DFT results

With DFT (r2SCAN), we obtain for cleavage on the (100) plane of CoSi2 in Fm-3m (fluorite-type structure, cut between atomic planes 1.33 Å apart, with Co outermost on one side and Si on the other) a dangling-bond density of the as-cut surface of 42.5 per nm² and a longitudinal elastic constant normal to the plane of 267 GPa.

With DFT (r2SCAN), we obtain for mode I cleavage on (100) in cubic PbTe in No. 225 (cleaved between atomic layers 3.27 Å apart, each surface terminated by both Pb and Te) a dangling-bond density of the as-cut surface of 9.4 per nm² and a longitudinal elastic constant normal to the plane of 114 GPa.

With DFT (r2SCAN), we obtain for mode I cleavage on (211) in cubic ZrC in No. 225 (a cut that shares one atomic plane's atoms between the two sides, with C outermost on one side and Zr on the other) (remark: this cut was chosen for its relaxed work, and a flat one may break fewer bonds) a dangling-bond density of the as-cut surface of 29.4 per nm².

Calculations on cleavage on the (111) plane of TiN in Fm-3m (cut between atomic planes 1.22 Å apart, with N outermost on one side and Ti on the other) with DFT (r2SCAN) yield a dangling-bond density of the as-cut surface of 38.7 per nm² and a longitudinal elastic constant normal to the plane of 542 GPa.